Simulation summary

FrBa2F5 (No. 139) was studied in MS0, where its electron band mass equals 0.47 m0.

Within DFT-r2SCAN, Ba4H4At3I (No. 107) is found to have an electron band mass of 0.50 m0.

Na2Ni3Se4 (Fmmm) was studied in DFT-HSE06, where its electron band mass equals 0.53 m0.

In2MnMgF6 (No. 225) was studied in DFT-HSE06, where its electron band mass equals 0.43 m0.

K2SnHfTe2Se2 (No. 10) was studied in mBEEF (remark: doubtful), where its electron band mass equals 0.69 m0.

Within DFT-PBEsol, CsNaLa2O4 (No. 187) is found to have an electron band mass of 0.66 m0.

Within AK13, Sn5S3Te2 (C2/m) is found to have an electron band mass of 0.19 m0.

Within DFT-r2SCAN, Ca2AlNO2 (No. 36) is found to have an electron band mass of 0.38 m0.

Within DFT-r2SCAN, HgZn3SSe3 (No. 156) is found to have an electron band mass of 0.10 m0.

Al2Sn2Si2O11 (No. 2) was studied in rVV10, where its electron band mass equals 0.48 m0.

ordered RbBr0.2I0.8 (No. 139) was studied in DFT (LDA), where its electron band mass equals 0.34 m0.

Within DFT-r2SCAN, Mg2Ge2PBi2As (No. 5) (remark: doubtful: the gap is so narrow that the bands may be inverted) is found to have an electron band mass of 0.04 m0.